| compound | system | method | remark | result |
|---|---|---|---|---|
| (101) surface of α-cristobalite SiO2 with a single-silanol density of 4.9 nm⁻² | surface O atom (bonded to Si, and to Si of the adsorbate; level with the adsorbate-free surface's top heavy atom) beside the adsorbed product of the step O-SiMe2(NMe2)* + H2O2 → O-SiMe2(OOH)* + HNMe2 (earlier: SiMe2(NMe2)2 binds at O-H and loses NMe2 as HNMe2), surface coverage 0.61 nm⁻² | r²SCAN ΔSCF on r²SCAN+rVV10 geometries | its lab check passed, but had no case like this; the product may have lower forms | oxygen 1s ionisation energy referred to the adsorbate-free surface's vacuum level after calibration against a single measured line 537.72 eV; O 1s core-level shift with respect to the substrate line -0.25 eV; initial-state component of the O 1s binding energy shift with respect to the substrate line -0.26 eV; final-state (screening) contribution to the O 1s binding energy shift from the substrate line 0.01 eV |
| bare alpha-Al2O3 (0001) | surface O atom (bonded to Al, and to Mo of the adsorbate; 0.9 Å above the adsorbate-free surface's top heavy atom) beside intact adsorbed MoOCl4, surface coverage 0.73 nm⁻² | HSE06 ΔSCF on r²SCAN+rVV10 geometries | its lab check passed, but had no case like this; partly dissociated, with a bond stretched by over 18%; a bond of the surface opens; less sure, as electrons probably drifted into a level that the hole pulls down | oxygen 1s ionisation energy referred to the adsorbate-free surface's vacuum level after calibration against a single measured line 536.99 eV; O 1s core-level shift with respect to the substrate line 1.75 eV |
| a-HfO2 with OH coverage of 6.7 nm⁻² | surface O atom (bonded to S of the adsorbate; accepting an H bond from O; 0.9 Å above the adsorbate-free surface's top heavy atom) beside reacted SOCl2 (split into ClO2S (with O from the slab, on Hf) and Cl (on Hf)), surface coverage 0.84 nm⁻² | r²SCAN ΔSCF on r²SCAN+rVV10 geometries | its lab check passed, but had no case like this; one small patch, and a learned potential made the glass; other products may be lower | oxygen 1s ionisation energy referred to the adsorbate-free surface's vacuum level after calibration against a single measured line 536.37 eV; O 1s core-level shift with respect to the substrate line 2.02 eV; initial-state component of the O 1s binding energy shift with respect to the substrate line 1.21 eV; final-state (screening) contribution to the O 1s binding energy shift from the substrate line 0.81 eV |